Compound  Symmetry  Theory  Remark  Energy of mixing from BaSrTi2O6 and BaSrHf2O6 in the R3m structure [meV/atom]
BaSrHfTiO6  F-43m  revPBE  doubtful: it includes the strain energy of another functional's geometry  10.57